Calculated properties

At the HSE level, B incorporated on the Ga sublattice adjacent to As on the Ga site (BGa–AsGa) in zinc-blende gallium arsenide (F-43m) (charge +1, spin 1/2, about Cs symmetry) shows a total arsenic spin population of 0.85 electrons, a total boron spin population of 0.03 electrons and a total gallium spin population of 0.13 electrons. According to r²SCAN on HSE06 geometries, Cl incorporated on the C sublattice adjacent to As incorporated on the Si sublattice (ClC–AsSi) in 4H-silicon carbide (4H polytype, charge -1, spin 1/2, on the hexagonal site of C and the hexagonal site of Si, about C1 symmetry) has a total arsenic spin population of 0.00 electrons, a total carbon spin population of 0.30 electrons, a total chlorine spin population of 0.02 electrons and a total silicon spin population of 0.68 electrons.